Relaxed structures from a DFT study of these cases:
- an O vacancy with added H near the interface of amorphous La2O3 on amorphous SiO2
- an O vacancy near the interface of amorphous La2O3 on amorphous SiO2

They can include metastable forms and reference structures, such as a clean host or a free molecule. Learned potentials proposed many of the starting structures, and made any amorphous part.

A periodic cell (HLa36O123Si35, net moment 1 μB), relaxed in r2SCAN:
195
Lattice="11 0 0 0 11 0 0 0 26.0342" pbc="T T T"
O 4.554 5.757 0.018
Si 1.351 3.885 0.069
La 4.876 10.438 0.071
O 5.71 8.09 0.268
O 0.927 8.184 0.353
La 1.313 0.859 0.469
O 7.386 10.825 0.577
O 9.952 0.416 0.816
La 8.702 2.976 0.781
O 2.719 3.332 0.826
O 0.105 3.286 0.911
La 10.313 6.428 0.935
O 2.99 10.44 1.099
La 2.798 7.015 1.4
O 6.088 3.231 1.524
O 8.756 4.963 2.208
La 7.23 8.953 2.443
O 5.362 10.531 2.443
O 0.891 6.101 2.615
O 9.513 8.297 2.602
O 8.581 2.01 2.841
La 6.428 5.272 2.783
O 1.281 0.933 2.923
O 4.076 5.691 2.933
La 10.04 0.012 3.287
La 2.672 3.784 3.319
La 6.346 1.493 3.426
O 2.736 8.278 3.402
La 3.093 10.597 3.488
O 6.399 7.452 3.999
O 4.071 2.211 4.102
La 9.581 3.88 4.266
La 0.181 7.565 4.26
O 7.893 10.258 4.345
O 6.926 3.963 4.54
O 0.961 3.61 4.878
O 0.38 9.846 4.912
O 10.058 1.607 5.039
La 4.026 7.12 4.964
O 3.564 4.896 5.61
O 10.025 5.746 5.657
O 6.24 1.303 5.802
La 1.179 1.449 5.82
La 7.473 8.533 6.031
O 2.993 10.714 5.995
O 1.824 7.338 6.103
La 5.286 3.427 6.159
La 8.444 0.995 6.504
La 1.421 5.085 6.744
O 5.305 8.139 6.849
La 1.292 9.372 7.122
O 8.736 3.145 7.515
O 9.222 8.062 7.505
La 4.867 10.618 7.507
O 7.378 10.254 7.647
O 10.638 0.22 7.716
O 1.501 2.774 7.726
La 8.865 5.717 7.847
O 6.212 4.962 8.084
O 4.979 1.994 8.267
O 10.932 5.25 8.616
O 2.974 9.722 8.631
O 2.908 5.361 8.853
La 4.817 6.718 8.975
La 10.547 2.786 9.166
La 7.012 2.967 9.218
La 9.307 9.789 9.165
La 3.158 2.921 9.386
H 5.357 9.113 9.699
O 8.837 1.353 9.978
O 8.604 4.447 10.104
La 1.194 6.03 10.463
O 0.301 8.891 10.481
O 1.134 3.677 10.737
O 2.553 1.206 10.904
La 2.611 9.798 10.867
O 6.02 6.587 11.132
O 3.18 7.321 11.079
O 6.52 2.46 11.53
O 4.134 3.816 11.526
O 8.469 9.925 11.461
La 6.466 8.806 11.753
La 8.063 5.408 12.035
La 8.518 1.202 12.208
O 4.871 10.512 12.328
Si 5.38 3.204 12.396
La 1.994 2.598 12.589
O 10.671 6.29 12.649
La 10.247 8.777 12.619
La 4.25 6.131 12.769
O 0.006 1.457 12.984
O 1.515 9.64 13.117
O 8.855 3.433 13.226
O 5.985 4.471 13.185
O 1.945 5.084 13.18
O 4.632 2.061 13.34
O 8.166 7.642 13.385
Si 4.759 0.445 13.62
Si 0.579 5.654 13.835
O 5.681 7.745 13.915
O 9.512 10.692 14.029
O 3.355 0.175 14.397
Si 10.605 0.798 14.427
Si 2.054 10.198 14.516
O 6.111 0.279 14.55
Si 7.128 7.755 14.636
Si 9.464 3.525 14.707
O 10.77 4.518 14.685
O 0.967 6.857 14.916
O 0.906 0.153 15.199
O 9.953 2.067 15.265
O 3.538 6.374 15.427
O 2.522 8.925 15.423
O 7.362 9.136 15.465
O 8.296 4.096 15.702
O 7.425 6.58 15.712
Si 2.238 7.379 15.762
Si 6.696 10.533 15.881
O 5.652 4.754 16.189
Si 7.25 5.129 16.374
Si 4.244 5.421 16.6
O 7.787 0.442 16.664
O 5.44 10.283 16.878
O 3.116 4.31 16.952
O 2.088 7.314 17.377
O 0.969 2.903 17.731
O 4.49 6.406 17.864
Si 8.276 1.167 18.017
O 7.602 5.171 17.971
O 9.887 1.349 18.099
O 7.556 2.607 18.186
Si 2.379 3.549 18.177
Si 3.343 7.428 18.414
Si 5.183 9.897 18.42
O 3.916 8.916 18.506
O 3.401 2.39 18.64
Si 10.751 2.557 18.75
O 9.759 3.836 18.922
Si 8.137 3.951 18.892
O 6.521 9.178 19.035
O 4.831 0.24 19.255
O 7.861 0.357 19.344
O 1.967 4.56 19.386
Si 3.761 1.313 19.788
O 2.885 6.952 19.863
Si 7.591 9.928 20.005
O 0.369 2.172 20.208
O 2.427 0.535 20.269
O 9.03 9.213 20.254
O 7.611 4.067 20.416
Si 2.516 5.541 20.546
O 4.401 2.163 21.016
Si 1.097 1.007 21.08
O 3.85 4.821 21.097
O 0.315 8.205 21.224
O 0.037 10.803 21.169
Si 10.245 9.412 21.334
O 6.804 10.143 21.395
O 1.488 5.933 21.745
Si 4.395 3.529 21.878
Si 7.451 3.807 21.997
Si 1.325 7.481 22.27
O 2.847 8.098 22.263
O 5.875 3.854 22.395
O 1.625 1.544 22.517
O 8.01 2.346 22.466
O 8.16 4.983 22.826
O 9.543 9.417 22.779
Si 6.291 10.087 22.895
O 4.74 9.682 23.111
O 3.488 3.328 23.208
Si 3.858 8.362 23.477
O 6.37 0.547 23.588
O 7.159 9.017 23.738
Si 2.441 2.179 23.772
O 4.888 7.177 23.836
O 0.813 7.753 23.776
Si 7.561 1.641 23.871
O 8.985 7.12 24.014
Si 8.74 8.695 23.955
Si 8.314 5.661 24.286
O 8.797 0.831 24.558
O 1.341 2.972 24.685
O 3.353 1.308 24.785
O 0.942 10.326 24.751
O 7.004 2.711 24.91
O 3.03 8.663 24.853
O 6.865 5.938 25
Si 1.32 8.813 24.968
O 9.221 4.889 25.326
Si 5.523 6.814 25.315
O 9.156 9.291 25.398
La 4.867 3.477 25.696
O 1.367 5.463 25.937
Si 8.821 10.825 25.881

A periodic cell (HLa36O123Si35, charge +3), relaxed in r2SCAN:
195
Lattice="11 0 0 0 11 0 0 0 26.0342" pbc="T T T"
La 4.941 10.473 0.025
La 1.362 0.892 0.344
O 4.754 5.772 0.282
O 5.824 8.14 0.299
O 0.936 8.193 0.377
O 7.46 10.868 0.645
La 8.775 2.989 0.742
O 2.769 3.406 0.682
O 10.017 0.465 0.814
La 10.3 6.449 0.839
O 0.195 3.366 0.914
O 3.027 10.501 1.032
La 2.783 7.014 1.346
O 5.987 3.159 1.503
O 8.7 4.93 2.183
La 7.3 8.956 2.409
O 5.365 10.578 2.446
O 0.905 6.059 2.525
O 9.528 8.216 2.503
La 6.275 5.261 2.637
O 1.367 1.086 2.901
O 8.602 2.04 2.881
La 2.256 3.865 3.062
O 3.928 5.574 3.165
La 10.151 0.098 3.258
La 6.432 1.521 3.297
O 2.691 8.296 3.302
La 3.09 10.551 3.369
O 6.34 7.442 3.912
La 0.132 7.537 4.177
La 9.369 3.998 4.285
O 6.806 3.903 4.412
O 8.045 10.202 4.354
O 3.445 2.643 4.662
O 0.37 9.803 4.848
O 0.792 4.057 4.918
La 4.059 7.229 4.907
O 10.218 1.715 4.997
O 9.293 6.225 5.538
La 1.415 1.722 5.631
O 6.195 1.259 5.662
La 7.614 8.281 5.949
O 3.051 10.711 5.864
La 5.209 3.435 6.079
O 1.708 7.391 6.074
La 8.509 0.868 6.302
O 3.97 5.476 6.491
O 5.429 8.144 6.741
La 1.624 5.178 6.871
La 1.414 9.51 6.995
La 4.989 10.694 7.25
O 8.756 2.964 7.475
O 7.428 10.296 7.6
O 1.615 2.786 7.712
O 10.613 0.104 7.823
La 8.743 5.492 7.805
O 6.301 4.772 8.088
O 8.518 7.75 8.149
O 4.976 1.951 8.212
O 10.947 5.191 8.505
La 4.848 6.549 8.505
O 3.228 9.622 8.58
La 10.558 2.567 9.091
La 7.041 2.752 9.165
O 2.834 5.474 9.153
La 9.218 9.78 9.198
La 3.195 2.884 9.427
H 7.492 7.254 9.601
O 8.776 1.229 10.055
O 8.748 4.338 10.077
O 6.848 6.982 10.3
La 0.929 5.847 10.418
O 0.299 8.616 10.505
O 1.073 3.536 10.686
La 2.475 9.741 10.744
O 2.613 1.126 10.897
O 4.049 7.884 11.383
O 6.538 2.775 11.492
O 8.446 9.734 11.462
O 4.001 3.88 11.586
La 6.297 8.74 11.865
La 8.134 5.192 12.02
La 8.306 1.049 12.267
O 5.765 10.997 12.344
Si 5.339 3.39 12.377
La 1.949 2.522 12.584
O 10.528 6.222 12.637
La 10.203 8.724 12.702
O 10.897 1.491 12.839
La 4.002 6.195 12.922
O 5.902 4.77 13.032
O 1.497 9.575 12.994
O 1.807 5.078 13.148
O 8.753 3.321 13.281
O 8.065 7.533 13.324
O 4.741 2.245 13.419
Si 5.036 0.639 13.628
Si 0.461 5.65 13.851
O 5.622 7.639 13.926
O 3.564 10.995 13.932
O 9.63 10.642 14.037
Si 10.668 0.834 14.319
Si 2.172 10.208 14.302
Si 7.09 7.688 14.63
O 10.65 4.541 14.71
O 6.108 0.51 14.842
Si 9.398 3.474 14.751
O 0.902 6.915 14.849
O 1.147 0.35 14.902
O 10.006 2.038 15.238
O 2.524 8.967 15.298
O 7.293 9.169 15.277
O 3.43 6.39 15.419
O 8.21 4.047 15.713
Si 2.166 7.453 15.736
O 7.433 6.58 15.754
Si 6.692 10.496 15.976
O 5.585 4.819 16.152
Si 7.196 5.116 16.398
Si 4.175 5.456 16.61
O 7.838 0.259 16.814
O 5.44 10.117 16.92
O 3.063 4.338 16.957
O 2.028 7.454 17.341
O 0.944 2.908 17.729
O 4.405 6.472 17.841
O 7.527 5.104 17.989
Si 8.3 1.093 18.115
O 9.903 1.316 18.12
O 7.548 2.525 18.211
Si 2.364 3.527 18.179
Si 3.262 7.484 18.424
Si 5.188 9.863 18.493
O 3.408 2.364 18.573
O 3.881 8.94 18.627
Si 10.74 2.547 18.761
O 9.722 3.807 18.929
Si 8.098 3.89 18.905
O 6.534 9.159 19.1
O 4.878 0.26 19.251
O 1.98 4.491 19.432
O 7.922 0.331 19.479
Si 3.778 1.322 19.753
O 2.753 6.946 19.83
Si 7.615 9.881 20.077
O 2.45 0.533 20.237
O 0.369 2.159 20.21
O 9.04 9.139 20.321
O 7.564 4.024 20.427
Si 2.511 5.526 20.548
Si 1.11 0.979 21.044
O 4.393 2.214 20.97
O 3.912 4.894 21.066
O 0.061 10.766 21.15
O 0.368 8.177 21.259
Si 10.285 9.373 21.357
O 6.803 10.085 21.459
Si 4.4 3.573 21.835
O 1.514 5.884 21.787
Si 7.436 3.792 22.009
Si 1.366 7.435 22.297
O 2.911 8.013 22.325
O 1.637 1.51 22.486
O 8.002 2.335 22.49
O 5.864 3.835 22.451
O 8.149 4.989 22.819
O 9.609 9.391 22.824
Si 6.331 10.021 22.961
O 3.449 3.389 23.147
O 4.793 9.599 23.25
Si 3.893 8.274 23.558
O 6.41 0.486 23.664
Si 2.444 2.205 23.694
O 0.843 7.727 23.803
O 7.218 8.953 23.788
Si 7.59 1.612 23.886
O 4.888 7.07 23.975
Si 8.807 8.674 23.995
O 9.062 7.096 24.112
Si 8.36 5.633 24.279
O 8.845 0.831 24.573
O 1.309 2.969 24.613
O 3.375 1.367 24.726
O 0.985 10.307 24.743
O 7.043 2.677 24.946
O 3.05 8.603 24.924
Si 1.345 8.791 24.974
O 6.94 5.911 25.063
O 9.279 4.818 25.284
Si 5.627 6.814 25.421
O 9.198 9.298 25.442
La 4.902 3.502 25.552
O 1.399 5.511 25.825
Si 8.877 10.839 25.9
Si 1.376 3.931 25.977

A periodic cell (HLa36O123Si35, charge +2, net moment 1 μB), relaxed in r2SCAN:
195
Lattice="11 0 0 0 11 0 0 0 26.0342" pbc="T T T"
La 4.927 10.471 0.053
La 1.368 0.902 0.348
O 4.753 5.768 0.265
O 5.817 8.138 0.281
O 0.935 8.194 0.375
O 7.458 10.877 0.632
La 8.763 3.002 0.744
O 2.763 3.401 0.676
O 10.015 0.487 0.79
La 10.299 6.442 0.834
O 0.187 3.382 0.894
O 3.004 10.482 1.034
La 2.788 7.01 1.346
O 6.004 3.151 1.498
O 8.699 4.942 2.167
La 7.31 8.948 2.389
O 5.343 10.584 2.43
O 0.906 6.049 2.508
O 9.514 8.169 2.471
La 6.275 5.256 2.658
O 1.394 1.122 2.864
O 8.623 2.073 2.873
La 2.251 3.86 3.067
O 3.924 5.572 3.144
La 10.16 0.134 3.239
La 6.463 1.48 3.326
O 2.684 8.29 3.289
La 3.065 10.551 3.389
O 6.328 7.444 3.893
La 0.138 7.535 4.158
O 8.032 10.283 4.225
La 9.384 4.02 4.282
O 6.83 3.915 4.419
O 3.439 2.659 4.669
O 0.391 9.808 4.762
O 0.803 4.086 4.923
La 4.042 7.228 4.913
O 10.257 1.738 4.973
O 9.303 6.233 5.534
O 6.213 1.282 5.659
La 1.442 1.747 5.66
La 7.583 8.282 5.938
O 3.033 10.735 5.872
O 1.692 7.386 6.045
La 5.218 3.432 6.091
La 8.544 0.907 6.281
O 3.974 5.487 6.486
O 5.395 8.163 6.715
La 1.631 5.199 6.894
La 1.354 9.519 6.975
La 4.978 10.648 7.331
O 7.477 10.227 7.392
O 8.761 2.974 7.475
O 1.577 2.798 7.736
O 10.526 0.038 7.768
La 8.746 5.477 7.806
O 6.312 4.772 8.084
O 4.949 1.981 8.174
O 8.371 7.698 8.169
O 10.957 5.258 8.533
La 4.882 6.567 8.524
O 3.089 9.612 8.527
O 2.868 5.48 9.143
La 9.053 9.776 9.149
La 10.539 2.616 9.155
La 7.023 2.735 9.169
La 3.191 2.895 9.435
H 7.443 7.136 9.692
O 8.759 1.214 10.026
O 8.769 4.282 10.075
La 0.978 5.926 10.433
O 6.856 6.818 10.42
O 0.37 8.475 10.55
O 1.087 3.559 10.704
La 2.527 9.723 10.725
O 2.617 1.134 10.894
O 4.003 7.831 11.375
O 6.537 2.752 11.494
O 8.485 9.723 11.469
O 4.02 3.876 11.596
La 6.285 8.779 11.782
La 8.149 5.193 12.019
La 8.3 1.024 12.255
Si 5.355 3.381 12.39
O 5.867 0 12.496
La 1.96 2.524 12.583
O 10.55 6.205 12.643
La 10.226 8.712 12.685
O 10.898 1.513 12.848
La 4.031 6.182 12.921
O 1.51 9.615 12.982
O 5.931 4.749 13.05
O 1.831 5.067 13.192
O 8.744 3.3 13.286
O 8.092 7.522 13.324
O 4.749 2.254 13.446
Si 5.058 0.66 13.713
Si 0.472 5.638 13.863
O 5.624 7.638 13.897
O 3.579 0.007 13.963
O 9.644 10.643 14.037
Si 10.669 0.843 14.319
Si 2.174 10.229 14.301
Si 7.089 7.702 14.595
Si 9.392 3.469 14.748
O 10.647 4.534 14.717
O 1.152 0.371 14.909
O 0.899 6.91 14.867
O 6.058 0.579 14.988
O 7.272 9.193 15.241
O 9.998 2.036 15.254
O 2.507 8.98 15.298
O 3.435 6.41 15.434
O 8.207 4.066 15.705
Si 2.164 7.465 15.737
O 7.415 6.609 15.752
Si 6.681 10.482 16.008
O 5.582 4.832 16.163
Si 7.196 5.138 16.385
Si 4.173 5.471 16.616
O 7.842 0.203 16.867
O 5.443 10.04 16.95
O 3.06 4.352 16.966
O 2.029 7.477 17.346
O 0.956 2.888 17.729
O 4.398 6.476 17.86
O 7.535 5.109 17.978
Si 8.305 1.081 18.132
O 9.909 1.3 18.134
O 7.56 2.52 18.199
Si 2.369 3.523 18.178
Si 3.251 7.485 18.438
Si 5.191 9.84 18.524
O 3.424 2.366 18.565
O 3.879 8.929 18.692
Si 10.747 2.538 18.758
O 9.733 3.804 18.91
Si 8.108 3.89 18.884
O 6.541 9.154 19.139
O 4.887 0.257 19.252
O 1.971 4.469 19.441
O 7.924 0.349 19.513
Si 3.787 1.323 19.746
O 2.718 6.931 19.83
Si 7.624 9.892 20.099
O 2.454 0.539 20.224
O 0.368 2.157 20.214
O 9.05 9.148 20.323
O 7.582 4.024 20.41
Si 2.494 5.514 20.553
Si 1.119 0.98 21.043
O 4.397 2.216 20.963
O 3.901 4.894 21.066
O 0.078 10.762 21.155
O 0.365 8.171 21.263
Si 10.292 9.375 21.364
O 6.819 10.096 21.481
Si 4.404 3.575 21.831
O 1.502 5.874 21.796
Si 7.445 3.795 21.991
Si 1.362 7.429 22.303
O 2.906 8.006 22.321
O 5.873 3.849 22.424
O 1.654 1.512 22.48
O 7.999 2.335 22.473
O 8.158 4.994 22.799
O 9.606 9.397 22.824
Si 6.323 10.035 22.975
O 3.465 3.383 23.147
O 4.786 9.601 23.235
Si 3.89 8.276 23.553
O 6.39 0.506 23.663
Si 2.453 2.205 23.696
O 0.839 7.728 23.804
O 7.214 8.973 23.804
Si 7.584 1.621 23.875
O 4.888 7.072 23.959
Si 8.803 8.684 23.998
O 9.052 7.104 24.095
Si 8.359 5.636 24.263
O 8.835 0.823 24.547
O 1.315 2.974 24.601
O 3.376 1.363 24.728
O 0.987 10.309 24.735
O 7.051 2.697 24.926
O 3.048 8.602 24.917
O 6.937 5.913 25.041
Si 1.345 8.795 24.977
O 9.281 4.822 25.262
Si 5.624 6.811 25.407
O 9.203 9.305 25.441
La 4.908 3.493 25.579
O 1.414 5.514 25.803
Si 8.874 10.85 25.888
Si 1.378 3.938 25.967

A periodic cell (HLa36O123Si35, charge +2, net moment 1 μB), relaxed in r2SCAN:
195
Lattice="11 0 0 0 11 0 0 0 26.0342" pbc="T T T"
Si 1.397 3.874 0.051
O 4.58 5.785 0.061
O 5.745 8.107 0.276
O 0.947 8.194 0.312
La 1.382 0.824 0.417
O 7.451 10.825 0.56
O 10.005 0.446 0.8
La 8.773 2.963 0.751
O 2.775 3.326 0.797
La 10.389 6.411 0.837
O 0.158 3.315 0.942
O 3.081 10.38 1.047
La 2.849 7.144 1.345
O 6.05 3.293 1.548
O 8.825 4.987 2.17
O 5.439 10.64 2.429
O 0.981 6.134 2.547
La 7.308 9.038 2.472
O 9.587 8.392 2.615
La 6.487 5.371 2.706
O 1.334 0.851 2.896
O 8.601 2.026 2.873
O 4.15 5.825 2.955
La 2.751 3.984 3.199
La 10.114 0.03 3.256
La 6.365 1.635 3.378
O 2.717 8.343 3.401
La 3.221 10.604 3.384
O 6.457 7.516 4.016
La 9.675 3.961 4.18
La 0.24 7.584 4.196
O 3.883 2.293 4.25
O 7.985 10.274 4.404
O 6.919 4.022 4.475
O 1.063 3.842 4.782
O 10.288 1.72 4.984
La 4.088 7.232 4.968
O 0.298 9.83 5.021
La 1.492 1.661 5.533
O 9.969 5.845 5.629
O 3.668 5.085 5.721
O 6.29 1.348 5.771
O 3.086 10.719 5.957
La 7.558 8.453 6.065
La 5.341 3.539 6.151
O 1.819 7.446 6.153
La 8.603 0.966 6.335
La 1.493 5.173 6.771
O 5.414 8.152 6.861
La 1.379 9.536 7.024
La 5.105 10.832 7.247
O 1.625 2.758 7.61
O 8.796 3.022 7.578
O 7.475 10.348 7.562
La 8.868 5.577 7.827
O 10.625 0.198 7.865
O 8.876 7.895 7.937
O 6.268 4.915 8.041
O 5.043 2.02 8.232
O 10.972 5.181 8.613
O 3.234 9.636 8.703
O 2.961 5.321 8.894
La 4.904 6.604 8.913
La 10.667 2.587 9.062
H 4.081 9.307 9.115
La 9.26 9.843 9.236
La 7.093 2.876 9.256
La 3.189 2.863 9.372
O 8.908 1.34 10.105
O 8.476 4.564 10.118
La 1.198 5.94 10.48
O 0.194 8.877 10.641
O 1.135 3.618 10.695
O 2.422 1.145 10.85
La 2.407 9.792 11.046
O 6.07 6.654 11.088
O 3.141 7.363 11.158
O 4.107 3.777 11.502
O 8.377 9.806 11.503
O 6.493 2.397 11.558
La 6.308 8.835 11.829
La 7.992 5.336 12.13
La 8.503 1.163 12.305
Si 5.336 3.158 12.39
O 4.673 10.473 12.402
La 1.941 2.583 12.579
O 10.58 6.272 12.634
La 4.186 6.107 12.782
La 10.173 8.763 12.782
O 0.015 1.43 13.093
O 1.871 5.084 13.107
O 5.938 4.441 13.161
O 1.431 9.677 13.227
O 4.553 2.044 13.338
O 8.827 3.379 13.258
O 8.077 7.591 13.374
Si 4.66 0.438 13.684
Si 0.52 5.648 13.809
O 5.605 7.705 13.929
O 9.477 10.695 14.096
O 3.272 0.217 14.502
O 6.052 0.264 14.545
Si 10.579 0.789 14.535
Si 7.058 7.729 14.649
Si 2.001 10.203 14.637
Si 9.437 3.513 14.744
O 10.745 4.502 14.671
O 0.929 6.865 14.865
O 0.833 0.108 15.344
O 9.912 2.068 15.333
O 3.477 6.319 15.398
O 7.319 9.137 15.413
O 2.51 8.893 15.451
O 8.263 4.121 15.694
O 7.366 6.58 15.737
Si 2.199 7.342 15.758
Si 6.657 10.524 15.884
O 5.615 4.729 16.167
Si 7.201 5.122 16.396
O 7.758 0.433 16.647
Si 4.201 5.381 16.587
O 3.083 4.267 16.94
O 5.415 10.255 16.881
O 2.046 7.262 17.367
O 0.941 2.875 17.733
O 4.456 6.386 17.829
Si 8.247 1.145 18.016
O 7.558 5.149 17.984
O 9.857 1.325 18.103
O 7.526 2.584 18.188
Si 2.359 3.505 18.177
Si 3.311 7.4 18.398
Si 5.159 9.861 18.427
O 3.883 8.888 18.483
O 3.389 2.347 18.625
Si 10.723 2.533 18.755
O 9.727 3.812 18.923
Si 8.106 3.927 18.9
O 6.498 9.133 19.031
O 4.816 0.2 19.269
O 7.827 0.315 19.326
O 1.969 4.514 19.391
Si 3.749 1.284 19.786
O 2.869 6.921 19.848
Si 7.589 9.879 19.984
O 0.346 2.152 20.21
O 9.039 9.18 20.219
O 2.412 0.513 20.27
O 7.576 4.053 20.422
Si 2.521 5.508 20.536
O 4.39 2.144 21.01
Si 1.081 0.987 21.075
O 3.872 4.81 21.083
O 0.351 8.19 21.185
O 0.023 10.783 21.172
Si 10.255 9.376 21.299
O 6.828 10.085 21.394
O 1.503 5.906 21.744
Si 4.392 3.511 21.867
Si 7.436 3.806 22.002
Si 1.354 7.464 22.234
O 2.887 8.063 22.25
O 5.865 3.816 22.432
O 1.617 1.526 22.512
O 8.027 2.362 22.483
O 9.555 9.344 22.748
O 8.126 5.004 22.825
Si 6.331 10.053 22.892
O 4.778 9.659 23.14
O 3.473 3.33 23.197
Si 3.893 8.327 23.464
O 6.417 0.517 23.588
Si 2.449 2.16 23.75
O 0.828 7.75 23.739
O 4.934 7.153 23.847
O 7.192 8.998 23.767
Si 7.594 1.627 23.869
Si 8.776 8.672 23.96
O 9.01 7.097 24.101
Si 8.322 5.635 24.295
O 8.853 0.84 24.543
O 1.35 2.928 24.698
O 0.99 10.327 24.716
O 3.382 1.297 24.76
O 3.051 8.624 24.835
O 7.027 2.663 24.947
Si 1.347 8.806 24.914
O 6.886 5.9 25.056
O 9.248 4.83 25.298
Si 5.559 6.82 25.334
O 9.23 9.302 25.38
La 4.902 3.52 25.621
O 1.424 5.453 25.898
Si 8.885 10.829 25.857
La 4.971 10.46 26.02

A periodic cell (HLa36O123Si35, charge +1, net moment 2 μB), relaxed in r2SCAN:
195
Lattice="11 0 0 0 11 0 0 0 26.0342" pbc="T T T"
La 4.905 10.487 0.087
O 4.726 5.704 0.261
La 1.416 0.907 0.384
O 5.829 8.052 0.367
O 0.937 8.198 0.365
O 2.732 3.409 0.675
O 7.494 10.876 0.67
O 10.043 0.505 0.786
La 8.751 3.033 0.777
La 10.324 6.451 0.841
O 0.18 3.421 0.915
O 2.968 10.357 1.07
La 2.82 7.068 1.335
O 6.269 3.329 1.494
O 8.771 4.969 2.225
La 7.309 8.968 2.401
O 0.957 6.085 2.506
O 9.555 8.2 2.472
O 5.378 10.479 2.503
La 6.322 5.354 2.64
O 1.387 1.111 2.889
O 8.568 2.022 2.922
La 2.249 3.912 3.042
La 10.162 0.116 3.235
La 6.346 1.572 3.177
O 3.955 5.596 3.151
O 2.688 8.29 3.325
La 3.098 10.549 3.394
O 6.349 7.478 3.946
La 0.152 7.55 4.15
La 9.36 4.017 4.311
O 8.116 10.153 4.344
O 6.815 3.977 4.421
O 3.442 2.696 4.642
O 0.42 9.822 4.771
O 0.789 4.103 4.904
La 4.056 7.238 4.919
O 10.258 1.725 4.981
O 6.158 1.285 5.555
La 1.448 1.746 5.604
O 9.299 6.241 5.555
La 7.605 8.284 5.929
O 3.031 10.752 5.895
La 5.212 3.447 6.055
O 1.686 7.399 6.062
La 8.43 0.926 6.163
O 3.965 5.496 6.5
O 5.394 8.173 6.743
La 1.621 5.202 6.865
La 1.347 9.537 6.972
La 4.967 10.643 7.324
O 8.719 2.976 7.447
O 7.466 10.285 7.407
O 1.607 2.799 7.696
O 10.572 0.109 7.835
La 8.725 5.498 7.813
O 6.295 4.789 8.104
O 4.968 1.982 8.154
O 8.413 7.732 8.194
O 10.94 5.213 8.491
La 4.857 6.583 8.524
O 3.098 9.573 8.524
La 10.543 2.554 9.043
La 9.044 9.835 9.125
La 7.02 2.748 9.158
O 2.843 5.477 9.159
La 3.195 2.899 9.398
H 7.46 7.167 9.686
O 8.762 1.238 10.034
O 8.76 4.314 10.071
La 0.926 5.877 10.406
O 6.87 6.843 10.412
O 0.399 8.438 10.57
O 1.074 3.509 10.662
La 2.534 9.7 10.708
O 2.641 1.116 10.867
O 4.029 7.834 11.365
O 6.546 2.756 11.499
O 8.499 9.735 11.462
O 4.023 3.866 11.579
La 6.299 8.788 11.776
La 8.138 5.194 12.003
La 8.316 1.036 12.247
Si 5.353 3.377 12.383
O 5.885 0.003 12.518
La 1.954 2.5 12.533
O 10.531 6.19 12.648
La 10.233 8.705 12.665
O 10.899 1.491 12.856
La 4.022 6.178 12.89
O 5.918 4.749 13.048
O 1.512 9.615 12.978
O 1.821 5.055 13.166
O 8.756 3.307 13.286
O 8.091 7.533 13.326
O 4.747 2.254 13.444
Si 5.055 0.662 13.718
Si 0.47 5.626 13.852
O 5.618 7.627 13.889
O 3.574 0.008 13.958
O 9.646 10.624 14.051
Si 10.668 0.826 14.327
Si 2.175 10.223 14.297
Si 7.08 7.699 14.589
Si 9.401 3.466 14.748
O 10.66 4.527 14.729
O 1.149 0.351 14.924
O 0.908 6.9 14.853
O 6.026 0.578 15.015
O 7.248 9.188 15.246
O 9.998 2.029 15.253
O 2.519 8.968 15.287
O 3.438 6.393 15.422
O 8.216 4.062 15.709
O 7.409 6.604 15.748
Si 2.172 7.454 15.723
Si 6.664 10.475 16.018
O 5.585 4.818 16.158
Si 7.197 5.133 16.38
Si 4.178 5.463 16.607
O 7.833 0.201 16.861
O 3.067 4.348 16.974
O 5.442 10.028 16.977
O 2.034 7.467 17.334
O 0.957 2.886 17.71
O 4.406 6.478 17.844
O 7.525 5.104 17.977
Si 8.298 1.077 18.126
O 9.901 1.3 18.109
O 7.552 2.515 18.203
Si 2.367 3.515 18.179
Si 3.251 7.472 18.432
Si 5.182 9.831 18.55
O 3.414 2.351 18.566
Si 10.74 2.539 18.73
O 3.87 8.917 18.703
O 9.731 3.809 18.871
Si 8.106 3.888 18.882
O 6.527 9.148 19.178
O 4.868 0.247 19.272
O 1.962 4.454 19.445
O 7.928 0.337 19.503
Si 3.768 1.317 19.76
O 2.716 6.908 19.817
Si 7.624 9.892 20.119
O 2.429 0.538 20.228
O 0.346 2.158 20.187
O 9.047 9.138 20.327
O 7.609 4.021 20.414
Si 2.484 5.501 20.559
Si 1.089 0.992 21.037
O 4.376 2.21 20.971
O 3.884 4.879 21.079
O 0.049 10.773 21.15
O 0.38 8.188 21.257
Si 10.287 9.374 21.373
O 6.845 10.126 21.506
O 1.481 5.877 21.787
Si 4.396 3.564 21.852
Si 7.453 3.781 21.998
Si 1.366 7.433 22.305
O 2.922 7.974 22.321
O 5.878 3.834 22.4
O 1.603 1.557 22.46
O 8.005 2.314 22.462
O 8.164 4.974 22.812
O 9.6 9.393 22.828
Si 6.32 10.053 22.994
O 3.463 3.365 23.164
O 4.784 9.598 23.204
Si 3.901 8.272 23.558
O 6.372 0.527 23.676
Si 2.41 2.213 23.696
O 0.831 7.749 23.794
O 7.211 9.001 23.832
Si 7.597 1.617 23.881
O 4.902 7.087 23.991
Si 8.798 8.687 24.012
O 9.037 7.105 24.074
Si 8.358 5.632 24.276
O 8.833 0.785 24.536
O 1.283 2.998 24.598
O 3.295 1.317 24.701
O 0.973 10.327 24.744
O 7.105 2.719 24.916
O 3.036 8.613 24.899
Si 1.339 8.815 24.973
O 6.946 5.905 25.052
O 9.296 4.838 25.275
Si 5.615 6.758 25.443
O 9.217 9.298 25.453
La 4.912 3.329 25.675
O 1.407 5.537 25.799
Si 8.897 10.85 25.901
Si 1.36 3.96 25.964
